{"formula": "Zr₇N₈", "sg": "P1̄", "xc": "DFT (r2SCAN)", "formation energy per atom [eV per atom]": -1.89}
{"formula": "c-BN", "xc": "DFT (r2SCAN)", "formation energy per atom [eV per atom]": -1.32, "observed": "formation enthalpy = -266.8 kJ/mol (cubic (c-BN), 298 K, fluorine combustion calorimetry)"}
{"formula": "GeTe₂", "sg": "P3̄m1", "xc": "r2SCAN+rVV10", "formation energy per atom [eV per atom]": 0.05}
{"formula": "GaV₇", "sg": "I4/mmm", "xc": "DFT (r2SCAN)", "formation energy per atom [eV per atom]": -0.11}
{"formula": "Bi₂Sc₃S", "sg": "Immm", "xc": "DFT-PBEsol", "formation energy per atom [eV per atom]": -1.08}
{"formula": "Pa₂LuO₆", "sg": "Immm", "xc": "DFT (r2SCAN)", "formation energy per atom [eV per atom]": -3.95}
{"formula": "LaAu4Ge2", "sg": "Cmmm", "xc": "DFT (r2SCAN)", "formation energy per atom [eV per atom]": -0.46}
{"formula": "Mg₇PbAg₁₆O₃₂", "sg": "I4̄", "xc": "DFT (r2SCAN)", "formation energy per atom [eV per atom]": -0.81}
{"formula": "Al₂Ca₅Sb₆", "sg": "Pbam", "xc": "HSE06+D3", "formation energy per atom [eV per atom]": -0.93}
{"formula": "Al₄Co₂Mn", "sg": "I4/mmm", "xc": "DFT (r2SCAN)", "formation energy per atom [eV per atom]": -0.41}
{"formula": "YVO3", "sg": "Pnma", "xc": "r2SCANh", "formation energy per atom [eV per atom]": -3.42}
{"formula": "CdGe₂O₅", "sg": "Cmcm", "xc": "hybrid DFT (HSE06)", "formation energy per atom [eV per atom]": -1.47}
{"formula": "PdScP", "sg": "Pnma", "xc": "DFT (r2SCAN)", "formation energy per atom [eV per atom]": -1.33}
{"formula": "Sn₂NiSc₃", "sg": "Pnma", "xc": "DFT (r2SCAN)", "formation energy per atom [eV per atom]": -0.66}
{"formula": "La2AlGe3", "sg": "Imm2", "xc": "DFT (r2SCAN)", "formation energy per atom [eV per atom]": -0.77}
{"formula": "Al₅Ru₆Mo", "sg": "Cmmm", "xc": "DFT (r2SCAN)", "formation energy per atom [eV per atom]": -0.66}
{"formula": "GaGdGe", "sg": "I4₁md", "xc": "DFT (r2SCAN)", "formation energy per atom [eV per atom]": -0.70}
{"formula": "BaS₂C₂N₂", "sg": "C2/c", "xc": "HSEsol", "formation energy per atom [eV per atom]": -0.50}
{"formula": "Rh₂Ca₅", "sg": "C2/c", "xc": "DFT (r2SCAN)", "formation energy per atom [eV per atom]": -0.33}
{"formula": "TiIr7N16", "sg": "P1", "xc": "DFT (r2SCAN)", "formation energy per atom [eV per atom]": 0.18}
{"formula": "InNaO₂", "sg": "R3̄m", "xc": "hybrid DFT (HSE06)", "formation energy per atom [eV per atom]": -1.68}
{"formula": "IrCaSi₃", "sg": "I4mm", "xc": "DFT (r2SCAN)", "formation energy per atom [eV per atom]": -0.67}
{"formula": "FeZr₅Sb₃", "sg": "P6₃/mcm", "xc": "DFT (r2SCAN)", "formation energy per atom [eV per atom]": -0.70}
{"formula": "BaAu2SnS4", "sg": "C2221", "xc": "r2SCAN+rVV10", "formation energy per atom [eV per atom]": -0.90}